Computed values

Within PBEsol, the (010) surface of LaVOSe2 (space group C2/m) (5.8 Å film) (remark: doubtful: the cells may be in different spin or electronic states, so their differences needn't come from the stated change) is found to have a work function of 3.58 eV.
Within SCAN+rVV10, a (110) slab of Mg4La2PtAg (space group No. 38) (film thickness 7.8 Å) is found to have a work function of 3.56 eV.
Within PBEsol, a (110) slab of Cs2Pt2NiSe4 (space group No. 69) (film thickness 8.5 Å) is found to have a work function of 4.10 eV.
A (010) slab of FeCo5Ni12 (space group No. 65) (film thickness 10.5 Å) was studied in HSE12, where its work function equals 4.10 eV.
Within HSEsol, a (101) slab of CaIr2Zn4 (space group No. 139) (film thickness 4.1 Å) is found to have a work function of 4.54 eV.
A (10-10) slab of Mg3Y3Cu2Ga (space group No. 189) (film thickness 6.4 Å) was studied in PBEsol, where its work function equals 3.13 eV.
Within r²SCAN, a (100) slab of Sr2MnO3F (space group No. 129) (film thickness 9.5 Å) (remark: not the ground state) is found to have a work function of 2.69 eV.
Within r²SCAN, the (111) surface of AuAg3In8 (space group Pm-3m) (3.8 Å film) is found to have a work function of 4.23 eV.